* CdZn3F8 in C2/m: PBEsol energy of formation -2.25 eV/atom
* MoRu2IrO8 in Cmm2: LDA energy of formation -1.62 eV/atom
* SnSi5C6 in P3m1: PBE energy of formation 0.00 eV/atom
* HfZrTiN3 in Imm2: SevenNet-l3i5 (machine-learned potential) energy of formation -1.73 eV/atom